{"compound": "tetragonal ordered Rb₂S₀.₅Se₀.₅", "space_group": "P4/mmm, tetragonal", "method": "MS-B86bl", "volume [Å³/atom]": 44.3}
{"compound": "cubic Au₅Ca", "space_group": "F-43m, cubic", "system": "at the lattice parameters of SrAu₅", "method": "PBEsol", "Drude plasma energy (mean over directions) [eV]": 4.389, "resistivity times mean free path, ρλ (mean over directions) [10⁻¹⁶ Ω m²]": 19.99}
{"compound": "orthorhombic ZnAuZr₂", "space_group": "Pmmm, orthorhombic", "method": "OFR2", "density of states within about 0.2 eV of the Fermi level [states/eV per atom]": 0.840, "mean Fermi velocity [10⁵ m/s]": 4.555}
{"compound": "cubic lithium barium fluoride", "space_group": "Pm-3m, cubic", "experiment": "a = 3.996 Å (inverse cubic perovskite, X-ray powder diffraction), density = 5.2 g/cm³", "method": "r2SCAN", "lattice constant a [Å]": 3.975, "density [g/cm³]": 5.322, "mean distance to the nearest neighbour [Å]": 2.152}
{"compound": "orthorhombic BeSr₂Sb₂", "space_group": "Cmc2₁, orthorhombic", "method": "rMS-RPBEl", "theoretical band gap [eV]": 0.00}
{"compound": "orthorhombic GaAlFe", "space_group": "Fdd2, orthorhombic", "method": "B3PW91", "theoretical band gap [eV]": 1.15}
{"compound": "triclinic ScInGeAl", "space_group": "P-1, triclinic", "method": "rev-vdW-DF2", "theoretical band gap [eV]": 0.00}
{"compound": "monoclinic Ga₂InAl₂As₅", "space_group": "Cm, monoclinic", "method": "PET-OMAD-S (machine-learned potential)", "volume [Å³/atom]": 23.8}
{"compound": "orthorhombic ordered NbAs₀.₁₂₅P₀.₈₇₅", "space_group": "Cmm2, orthorhombic", "system": "biaxially strained by +1.6% in the (010) plane", "method": "PBEsol", "remark": "without LO-TO splitting", "top optical phonon [cm-1]": 395}
{"compound": "SrSc2SnO6", "space_group": "R3", "system": "at 4 GPa", "method": "PET-MAD-S 1.6 (machine-learned potential)", "volume [Å³/atom]": 12.6}
{"compound": "rhombohedral ordered Ga₀.₅Al₀.₅N", "space_group": "R-3m, rhombohedral", "system": "uniaxial strain ∥ [11-20]: +2.4%", "method": "PBEsol", "lowest optical phonon at the zone centre (negative if imaginary) [cm⁻¹]": 167.8, "mean lattice thermal conductivity at 300 K [W/(m K)]": 14.23, "lattice thermal conductivity along the c axis at 300 K [W/(m K)]": 14.49, "mean lattice thermal conductivity at 300 K with a single isotope of each element [W/(m K)]": 14.31}
{"compound": "Zr6Ge2Al", "space_group": "P-62m", "method": "PBEsol", "shear modulus (Hill average) [GPa]": 54.70, "Young's modulus (Hill average) [GPa]": 142.3, "elastic constant C11 [GPa]": 191.6, "elastic constant C12 [GPa]": 84.21, "elastic constant C13 [GPa]": 92.25, "elastic constant C33 [GPa]": 156.1}
{"compound": "hexagonal GaHf₂C", "space_group": "P6₃/mmc, hexagonal", "method": "PBEsol", "elastic constant C33 [GPa]": 266.6, "elastic constant C44 [GPa]": 103.3, "Poisson's ratio (Hill average)": 0.210, "longitudinal speed of sound in a polycrystal [km/s]": 5.064, "transverse speed of sound in a polycrystal [km/s]": 3.067, "elastic Debye temperature [K]": 401.3}
{"compound": "Y2SiTe", "space_group": "I41/amd", "method": "PBEsol", "lowest optical phonon at the zone centre (negative if imaginary) [cm⁻¹]": 68.84}
{"compound": "AlB3N3As", "space_group": "Cm", "system": "on the lattice of AlB3N3P", "method": "AM05", "density of states within about 0.2 eV of the Fermi level [states/eV per atom]": 0.138}
{"compound": "CaYC4", "space_group": "Cmmm", "method": "r2SCAN", "remark": "without LO-TO splitting", "top optical phonon [cm-1]": 1815}
{"compound": "monoclinic BClBrI", "space_group": "P2₁/m, monoclinic", "method": "PET-OMat-S+D3(BJ) (machine-learned potential)", "shear modulus (Hill average) [GPa]": 2.82, "Young's modulus (Hill average) [GPa]": 7.25, "Poisson's ratio (Hill average)": 0.285}
{"compound": "trigonal Rb₃ClBr₂", "space_group": "P-3m1, trigonal", "system": "at the lattice parameters of Cs₃ClBr₂", "method": "HSE06", "remark": "without LO-TO splitting", "top optical phonon [cm-1]": 108}
{"compound": "Sc2As", "space_group": "P-62m", "method": "BEEF-vdW", "remark": "doubtful: the average over energy may be far from the value at the Fermi level itself, and can even change the other way", "density of states within about 0.2 eV of the Fermi level [states/eV per atom]": 1.243}
{"compound": "lithium niobite (LiNbO₂)", "system": "uniaxial strain ∥ [11-20]: -2%", "method": "GW (G₀W₀@HSE06)", "theoretical smallest direct gap [eV]": 2.588}
{"compound": "hexagonal ordered W₀.₇₅Mo₀.₂₅Se₂", "space_group": "P-6m2, hexagonal", "system": "biaxially strained by +2.4% in the (0001) plane", "method": "r²SCAN+rVV10", "strain normal to the (0001) plane [%]": -1.066}
{"compound": "monoclinic TiZrHfS₆", "space_group": "Cm, monoclinic", "method": "r²SCAN+D3(BJ)", "mean distance from S to its 3 nearest neighbours [Å]": 2.509}
{"compound": "Tl2Ga2S3Se", "space_group": "Cm", "method": "r2SCAN", "hole mass (harmonic mean over directions) [m_e]": 0.662}
{"compound": "chalcopyrite-ordered In₀.₅Ga₀.₅As", "method": "r2SCAN", "energy of formation [eV/atom]": -0.42}